Within DFT-LDA, Ba2ZrTaO6 (Fm-3m) is found to have a formation energy of -3.50 eV/atom.
CoPdGe4 (R-3m) was studied in DFT (PBEsol), where its volume equals 16.1 Å³/atom.
Within CAM-B3LYP, Sr2CrNbO6 (C2/m) (+2% strain applied along the [010] axis) (remark: not the ground state) is found to have a volume of 12.4 Å³/atom.
Within DFT (PBEsol), InAl4As2Sb3 (Cm) (+1% strain applied along the [010] axis) is found to have a theoretical smallest direct gap of 0.844 eV.
TaPd (P4/mmm) was studied in r²SCAN+D3(BJ)-ATM+SOC, where its volume equals 15.9 Å³/atom.
Mg3Zn2S3Se2 (R3m) (-2.25% [1-100] uniaxial strain, lateral dimensions fixed) was studied in r2SCAN meta-GGA, where its lowest optical phonon at the zone centre (negative if imaginary) equals 33.69 cm⁻¹.
Cs3RbLi2P2 (Pm) was studied in r²SCAN+D3(BJ)-ATM, where its mean electronic relative permittivity equals 5.452 and its long-wavelength refractive index (mean over directions) equals 2.335.
MgCuGa (P-62m) (in the unit cell of MgCuAl) was studied in r2SCAN meta-GGA, where its phonon-limited resistivity at 300 K equals 12.2 μΩ cm.